Task: estimate the PBE result for MnMgOS (Cm, #8).
Answer: largest local spin magnetic moment μ_spin 4.374 μB

Q: What does r2SCAN give for Na₂ZnFeF₇ (Ima2, #46)?
A: The largest local spin magnetic moment μ_spin is 4.290 μB.

Q: What does PBE+U give for Sr₅Ta₂V₂O₁₅ (P3̄m1, #164)?
A: The largest local spin magnetic moment μ_spin is 0.000 μB.

Q: What does PBE give for HfCoAs (Pnma, #62)?
A: The largest local spin magnetic moment μ_spin is 0.000 μB.